DFT-r2SCAN run on chlorine interstitial (Cl_i) in amorphous In-Zn oxide with In:Zn = 1:1, charge -1, as a chloride ion, with Cl bonded to Zn at 2.36 Å, Zn at 2.51 Å, Zn at 2.69 Å (remark: a learned potential made the glass) finished: ω_max of the defect (harmonic, host fixed) = 237 cm⁻¹, Bader charge q_Bader of that Cl = -0.69 e
DFT-r2SCAN run on amorphous InGaZnO4 containing an Cl_i defect, charge -1, as a chloride ion, with Cl bonded to Zn at 2.39 Å, Ga at 2.57 Å, In at 2.57 Å (remark: a learned potential made the glass) finished: ω_max of the defect (harmonic, host fixed) = 284 cm⁻¹, Bader charge q_Bader of that Cl = -0.69 e
DFT-r2SCAN run on amorphous indium gallium zinc oxide (In:Ga:Zn = 1:2:1 in atomic ratio) with interstitial oxygen, charge -2, as an oxide ion, with O bonded to Ga at 1.85 Å, Ga at 1.93 Å, Zn at 1.94 Å (remark: a learned potential made the glass) finished: ω_max of the defect (harmonic, host fixed) = 622 cm⁻¹, Bader charge q_Bader of that O = -1.31 e
DFT-r2SCAN run on oxygen interstitial (O_i) in amorphous In-Zn oxide with In:Zn = 5:1, charge -2, as an oxide ion, with O bonded to Zn at 2.04 Å, In at 2.12 Å, In at 2.15 Å, In at 2.18 Å (remark: a learned potential made the glass) finished: ω_max of the defect (harmonic, host fixed) = 542 cm⁻¹, Bader charge q_Bader of that O = -1.29 e
DFT-r2SCAN run on fluorine substituting for oxygen in amorphous indium zinc oxide with In:Zn = 1:3, q=+1, fluoride F with d(F–Zn) = 2.05, 2.11 Å and d(F–In) = 2.24 Å (remark: a learned potential made the glass) finished: ω_max of the defect (harmonic, host fixed) = 364 cm⁻¹, Bader charge q_Bader of that F = -0.80 e